DFT results

Calculations on AlPd$_{2}$Y [R$\bar{3}$m] with DFT-HSE06 yield a calculated band gap of 0.00 eV. Calculations on AlB2-type BaGa$_{2}$ with optB88-vdW yield a heat of formation of -0.54 eV atom⁻¹.